Calculated properties

compound, space group, case, method, remark, result
Rb5NaSe3, P-62m, -, PBE, doubtful, directionally averaged hole effective mass (harmonic mean) 0.766 m₀
RbLuS2, R-3m, -, revPBE+D3(BJ), -, electron effective mass 0.50 m₀
rock salt AlN, -, "(110) biaxial strain, ε∥ = -4.5%, ε⊥ = 0", MEAM (force field), -, lowest ω_opt(Γ) (< 0 if imaginary) 508.1 1/cm
Ta3W4, C2/m, -, r2SCAN, -, average DOS within approximately ±0.2 eV of the Fermi level 0.549 states/eV per atom